DFT results

Within r2SCAN+rVV10, strontium-doped HfO2 in the polar Pca2_1 phase, Sr on 9.38% of cation sites with compensating V_O on 4.69% of O sites (stress-free, one quasi-random Hf29Sr3O61 cell, single domain, axis 1 the long one and 3 along the polarization as counted from fluorite) (remark: not checked against measurements; the polar phase is strongly distorted) is found to have an elastic tensor component C11 of 303 GPa, an elastic tensor component C22 of 367 GPa, an elastic tensor component C33 of 334 GPa, an elastic tensor component C23 of 132 GPa, an elastic tensor component C13 of 89 GPa and an elastic tensor component C12 of 132 GPa.

Within GGA-PBEsol, wurtzite AlN containing 16.7 at.% scandium relative to total cations ((0001) film at -3% biaxial strain, one quasi-random Al40Sc8N48 cell, single domain) (remark: not checked against measurements) is found to have an elastic tensor component C11 of 366 GPa, an elastic tensor component C12 of 173 GPa, an elastic tensor component C13 of 130 GPa, an elastic tensor component C33 of 346 GPa and an elastic tensor component C44 of 82 GPa.

wurtzite Al0.83Sc0.17N containing 4.17 at.% lutetium relative to total cations (stress-free, one quasi-random Al38Sc8Lu2N48 cell, single domain) was studied in LDA (remark: not checked against measurements), where its elastic tensor component C11 equals 330 GPa, its elastic tensor component C12 equals 150 GPa, its elastic tensor component C13 equals 133 GPa, its elastic tensor component C33 equals 257 GPa and its elastic tensor component C44 equals 100 GPa.

Within GGA-PBEsol, wurtzite-structure GaN containing 16.7 at.% zinc and 16.7 at.% titanium relative to total cations ((0001) film at +2% biaxial strain, one quasi-random Ga32Zn8Ti8N48 cell, single domain) (remark: not checked against measurements) is found to have an elastic tensor component C11 of 273 GPa, an elastic tensor component C12 of 109 GPa, an elastic tensor component C13 of 100 GPa, an elastic tensor component C33 of 263 GPa and an elastic tensor component C44 of 78 GPa.

Within GGA-PBEsol, wurtzite-structure AlN containing 33.3 at.% magnesium and 16.7 at.% tantalum relative to total cations (stress-free, one quasi-random Al24Mg16Ta8N48 cell, single domain) (remark: not checked against measurements) is found to have an elastic tensor component C11 of 265 GPa, an elastic tensor component C12 of 129 GPa, an elastic tensor component C13 of 111 GPa, an elastic tensor component C33 of 111 GPa and an elastic tensor component C44 of 89 GPa.

Within r2SCAN+rVV10, bismuth-doped ZrO2 in the polar Pca2_1 phase, Bi on 18.8% of cation sites with compensating V_O on 4.69% of O sites (stress-free, one quasi-random Zr26Bi6O61 cell, single domain, axis 1 the long one and 3 along the polarization as counted from fluorite) (remark: not checked against measurements; a more distorted form of the stress-free polar phase is lower) is found to have an elastic tensor component C11 of 274 GPa, an elastic tensor component C22 of 270 GPa, an elastic tensor component C33 of 301 GPa, an elastic tensor component C23 of 108 GPa, an elastic tensor component C13 of 86 GPa and an elastic tensor component C12 of 100 GPa.

Within HSE, wurtzite Al0.67Sc0.33N containing 16.7 at.% lutetium relative to total cations (stress-free, one quasi-random Al24Sc16Lu8N48 cell, single domain) (remark: not checked against measurements) is found to have an elastic tensor component C11 of 270 GPa, an elastic tensor component C12 of 150 GPa, an elastic tensor component C13 of 134 GPa, an elastic tensor component C33 of 156 GPa and an elastic tensor component C44 of 104 GPa.

Within GGA-PBEsol, wurtzite BeO containing 16.7 at.% magnesium relative to total cations (stress-free, one quasi-random Be40Mg8O48 cell, single domain) (remark: not checked against measurements) is found to have an elastic tensor component C11 of 348 GPa, an elastic tensor component C12 of 128 GPa, an elastic tensor component C13 of 110 GPa, an elastic tensor component C33 of 341 GPa and an elastic tensor component C44 of 109 GPa.

Within LDA, zinc-doped HfO2 in the polar Pca2_1 phase, Zn on 9.38% of cation sites with compensating V_O on 4.69% of O sites (stress-free, one quasi-random Hf29Zn3O61 cell, single domain, axis 1 the long one and 3 along the polarization as counted from fluorite) (remark: not checked against measurements) is found to have an elastic tensor component C11 of 360 GPa, an elastic tensor component C22 of 374 GPa, an elastic tensor component C33 of 370 GPa, an elastic tensor component C23 of 133 GPa, an elastic tensor component C13 of 124 GPa and an elastic tensor component C12 of 153 GPa.

Within HSE, wurtzite-structure AlN containing 6.25 at.% magnesium and 2.08 at.% molybdenum relative to total cations (stress-free, one quasi-random Al44Mg3MoN48 cell, single domain) (remark: not checked against measurements) is found to have an elastic tensor component C11 of 381 GPa, an elastic tensor component C12 of 138 GPa, an elastic tensor component C13 of 109 GPa, an elastic tensor component C33 of 334 GPa and an elastic tensor component C44 of 115 GPa.

wurtzite GaN with Sc on 8.33% of the cation sites ((0001) film at -2% biaxial strain, one quasi-random Ga44Sc4N48 cell, single domain) was studied in r²SCAN (remark: not checked against measurements), where its elastic tensor component C11 equals 366 GPa, its elastic tensor component C12 equals 161 GPa, its elastic tensor component C13 equals 114 GPa, its elastic tensor component C33 equals 395 GPa and its elastic tensor component C44 equals 85 GPa.

wurtzite AlN containing 16.7 at.% indium relative to total cations (stress-free, one quasi-random Al40In8N48 cell, single domain) was studied in LDA (remark: not checked against measurements), where its elastic tensor component C11 equals 357 GPa, its elastic tensor component C12 equals 137 GPa, its elastic tensor component C13 equals 110 GPa, its elastic tensor component C33 equals 355 GPa and its elastic tensor component C44 equals 99 GPa.

Within r2SCAN+rVV10, wurtzite-structure Al0.75Sc0.25N containing 8.33 at.% calcium and 8.33 at.% hafnium relative to total cations (stress-free, one quasi-random Al28Sc12Hf4Ca4N48 cell, single domain) (remark: not checked against measurements) is found to have an elastic tensor component C11 of 276 GPa, an elastic tensor component C12 of 148 GPa, an elastic tensor component C13 of 130 GPa, an elastic tensor component C33 of 191 GPa and an elastic tensor component C44 of 94 GPa.

strontium-doped Hf0.5Zr0.5O2 in the polar Pca2_1 phase, Sr on 9.38% of cation sites with compensating V_O on 4.69% of O sites (stress-free, one quasi-random Zr15Hf14Sr3O61 cell, single domain, axis 1 the long one and 3 along the polarization as counted from fluorite) was studied in r²SCAN (remark: not checked against measurements), where its elastic tensor component C11 equals 298 GPa, its elastic tensor component C22 equals 334 GPa, its elastic tensor component C33 equals 345 GPa, its elastic tensor component C23 equals 121 GPa, its elastic tensor component C13 equals 109 GPa and its elastic tensor component C12 equals 124 GPa.

Within r²SCAN, gallium-doped Hf0.5Zr0.5O2 in the polar Pca2_1 phase, Ga on 18.8% of cation sites with compensating V_O on 4.69% of O sites (stress-free, one quasi-random Hf13Zr13Ga6O61 cell, single domain, axis 1 the long one and 3 along the polarization as counted from fluorite) (remark: not checked against measurements) is found to have an elastic tensor component C11 of 270 GPa, an elastic tensor component C22 of 336 GPa, an elastic tensor component C33 of 322 GPa, an elastic tensor component C23 of 111 GPa, an elastic tensor component C13 of 78 GPa and an elastic tensor component C12 of 114 GPa.

polar orthorhombic (Pca21) Hf0.75Zr0.25O2 with Sr on 3.12% of the cation sites and compensating vacancies on 1.56% of the O sites (stress-free, one quasi-random Hf23Zr8SrO63 cell, single domain, axis 1 the long one and 3 along the polarization as counted from fluorite) was studied in GGA-PBEsol (remark: not checked against measurements), where its elastic tensor component C11 equals 367 GPa, its elastic tensor component C22 equals 368 GPa, its elastic tensor component C33 equals 365 GPa, its elastic tensor component C23 equals 122 GPa, its elastic tensor component C13 equals 115 GPa and its elastic tensor component C12 equals 144 GPa.

Within r²SCAN, polar orthorhombic Hf0.75Zr0.25O2 (S.G. 29, Pca21), 1.56% O site vacancies, uncompensated (stress-free, one quasi-random Hf24Zr8O63 cell, single domain, axis 1 the long one and 3 along the polarization as counted from fluorite) (remark: not checked against measurements) is found to have an elastic tensor component C11 of 377 GPa, an elastic tensor component C22 of 402 GPa, an elastic tensor component C33 of 387 GPa, an elastic tensor component C23 of 128 GPa, an elastic tensor component C13 of 109 GPa and an elastic tensor component C12 of 146 GPa.

the polar Pca2₁ phase of HfO2 with 3.12 cat.% Ba and 6.25 cat.% Nb (stress-free, one quasi-random Hf29Nb2BaO64 cell, single domain, axis 1 the long one and 3 along the polarization as counted from fluorite) was studied in GGA-PBEsol (remark: not checked against measurements), where its elastic tensor component C11 equals 355 GPa, its elastic tensor component C22 equals 375 GPa, its elastic tensor component C33 equals 355 GPa, its elastic tensor component C23 equals 127 GPa, its elastic tensor component C13 equals 107 GPa and its elastic tensor component C12 equals 143 GPa.

Within r²SCAN, wurtzite Al0.67Sc0.33N containing 16.7 at.% gallium relative to total cations ((0001) film at -1% biaxial strain, one quasi-random Al24Sc16Ga8N48 cell, single domain) (remark: not checked against measurements) is found to have an elastic tensor component C11 of 314 GPa, an elastic tensor component C12 of 153 GPa, an elastic tensor component C13 of 131 GPa, an elastic tensor component C33 of 246 GPa and an elastic tensor component C44 of 89 GPa.

wurtzite-structure AlN containing 16.7 at.% beryllium and 16.7 at.% tin relative to total cations (stress-free, one quasi-random Al32Be8Sn8N48 cell, single domain) was studied in HSE (remark: not checked against measurements), where its elastic tensor component C11 equals 359 GPa, its elastic tensor component C12 equals 127 GPa, its elastic tensor component C13 equals 105 GPa, its elastic tensor component C33 equals 343 GPa and its elastic tensor component C44 equals 106 GPa.

indium-doped ZrO2 in the polar Pca2_1 phase, In on 6.25% of cation sites with compensating V_O on 1.56% of O sites (stress-free, one quasi-random Zr30In2O63 cell, single domain, axis 1 the long one and 3 along the polarization as counted from fluorite) was studied in LDA (remark: not checked against measurements), where its elastic tensor component C11 equals 383 GPa, its elastic tensor component C22 equals 384 GPa, its elastic tensor component C33 equals 378 GPa, its elastic tensor component C23 equals 136 GPa, its elastic tensor component C13 equals 129 GPa and its elastic tensor component C12 equals 162 GPa.

Within r²SCAN, wurtzite-structure AlN containing 16.7 at.% zinc and 16.7 at.% hafnium relative to total cations ((0001) film at -1% biaxial strain, one quasi-random Al32Zn8Hf8N48 cell, single domain) (remark: not checked against measurements) is found to have an elastic tensor component C11 of 330 GPa, an elastic tensor component C12 of 149 GPa, an elastic tensor component C13 of 123 GPa, an elastic tensor component C33 of 289 GPa and an elastic tensor component C44 of 90 GPa.

wurtzite Al0.75Sc0.25N containing 12.5 at.% lutetium relative to total cations (stress-free, one quasi-random Al30Sc12Lu6N48 cell, single domain) was studied in GGA-PBEsol (remark: not checked against measurements), where its elastic tensor component C11 equals 276 GPa, its elastic tensor component C12 equals 148 GPa, its elastic tensor component C13 equals 130 GPa, its elastic tensor component C33 equals 178 GPa and its elastic tensor component C44 equals 96 GPa.

wurtzite GaN containing 16.7 at.% yttrium relative to total cations ((0001) film at +2% biaxial strain, one quasi-random Ga40Y8N48 cell, single domain) was studied in LDA (remark: not checked against measurements), where its elastic tensor component C11 equals 269 GPa, its elastic tensor component C12 equals 117 GPa, its elastic tensor component C13 equals 108 GPa, its elastic tensor component C33 equals 256 GPa and its elastic tensor component C44 equals 82 GPa.

Within GGA-PBEsol, wurtzite AlN with Sb on 33.3% of the cation sites (stress-free, one quasi-random Al32Sb16N48 cell, single domain) (remark: not checked against measurements; the gap is narrow, which makes responses unsure) is found to have an elastic tensor component C11 of 226 GPa, an elastic tensor component C12 of 94 GPa, an elastic tensor component C13 of 80 GPa, an elastic tensor component C33 of 247 GPa and an elastic tensor component C44 of 66 GPa.

Within r2SCAN+rVV10, orthorhombic Pca2_1 ZrO2 with Gd and Ge on 12.5% and 6.25% of the cation sites and compensating V_O on 3.12% of the O sites (stress-free, one quasi-random Zr26Gd4Ge2O62 cell, single domain, axis 1 the long one and 3 along the polarization as counted from fluorite) (remark: not checked against measurements; the polar phase is strongly distorted) is found to have an elastic tensor component C11 of 297 GPa, an elastic tensor component C22 of 363 GPa, an elastic tensor component C33 of 346 GPa, an elastic tensor component C23 of 118 GPa, an elastic tensor component C13 of 99 GPa and an elastic tensor component C12 of 119 GPa.

polar orthorhombic ZrO2 (S.G. 29, Pca21), 3.12% O site vacancies, uncompensated ((001) film at +2% biaxial strain, Zr32O62 cell, single domain, axis 1 the long one and 3 along the polarization as counted from fluorite) was studied in r²SCAN (remark: not checked against measurements), where its elastic tensor component C11 equals 237 GPa, its elastic tensor component C22 equals 342 GPa, its elastic tensor component C33 equals 310 GPa, its elastic tensor component C23 equals 99 GPa, its elastic tensor component C13 equals 62 GPa and its elastic tensor component C12 equals 71 GPa.

Within r²SCAN, Pca2₁ HfO2 with Zr on 75% of cation sites, the dopants filling neighbouring cation planes one after another along b (stress-free, Zr24Hf8O64 cell, single domain, axis 1 the long one and 3 along the polarization as counted from fluorite) (remark: not checked against measurements) is found to have an elastic tensor component C11 of 365 GPa, an elastic tensor component C22 of 396 GPa, an elastic tensor component C33 of 388 GPa, an elastic tensor component C23 of 128 GPa, an elastic tensor component C13 of 106 GPa and an elastic tensor component C12 of 140 GPa.

Within HSE, wurtzite AlN with Zn on 33.3% of the cation sites and V on 16.7% of the cation sites (stress-free, one quasi-random Al24Zn16V8N48 cell, single domain) (remark: not checked against measurements) is found to have an elastic tensor component C11 of 303 GPa, an elastic tensor component C12 of 127 GPa, an elastic tensor component C13 of 104 GPa, an elastic tensor component C33 of 264 GPa and an elastic tensor component C44 of 79 GPa.

wurtzite-structure ZnO containing 16.7 at.% lithium and 16.7 at.% yttrium relative to total cations (stress-free, one quasi-random Zn32Li8Y8O48 cell, single domain) was studied in GGA-PBEsol (remark: not checked against measurements), where its elastic tensor component C11 equals 146 GPa, its elastic tensor component C12 equals 97 GPa, its elastic tensor component C13 equals 83 GPa, its elastic tensor component C33 equals 149 GPa and its elastic tensor component C44 equals 36 GPa.

the polar Pca2₁ phase of Hf0.5Zr0.5O2 with 12.5 cat.% In and 12.5 cat.% Ta (stress-free, one quasi-random Hf12Zr12In4Ta4O64 cell, single domain, axis 1 the long one and 3 along the polarization as counted from fluorite) was studied in LDA (remark: not checked against measurements), where its elastic tensor component C11 equals 373 GPa, its elastic tensor component C22 equals 389 GPa, its elastic tensor component C33 equals 370 GPa, its elastic tensor component C23 equals 134 GPa, its elastic tensor component C13 equals 115 GPa and its elastic tensor component C12 equals 155 GPa.

magnesium-doped Hf0.5Zr0.5O2 in the polar Pca2_1 phase, Mg on 3.12% of cation sites with compensating V_O on 1.56% of O sites ((111) film at -3% biaxial strain, one quasi-random Zr16Hf15MgO63 cell, single domain, axis 1 the long one and 3 along the polarization as counted from fluorite) was studied in LDA (remark: not checked against measurements), where its elastic tensor component C11 equals 449 GPa, its elastic tensor component C22 equals 417 GPa, its elastic tensor component C33 equals 382 GPa, its elastic tensor component C23 equals 146 GPa, its elastic tensor component C13 equals 162 GPa and its elastic tensor component C12 equals 202 GPa.